OH-terminated amorphous SiO2 (4.1 OH nm⁻²), band of the O-H stretch of OH bonded to Si (2 modes per cell) at the reacting site before the step O-H* + SiMe2(NMe2)2 → O-SiMe(NMe2)2* + CH4, 1.5 nm² supercell by rev-vdW-DF2 (remark: not checked against measurements; one small patch, and a learned potential made the glass) -> infrared intensity (per cell, field normal to the surface) 60 km/mol
clean Si(001)-(2×1) surface, band of the scissor of AsH2 bonded to Si (one mode per cell) at the reacting site after the step AsH3(g) → AsH2* + H* (at the two atoms of one dimer (bare Si and bare Ge)), 2.4 nm² supercell by rev-vdW-DF2 (remark: not checked against measurements; the product may have lower forms) -> infrared intensity (per cell, field normal to the surface) 0.4 km/mol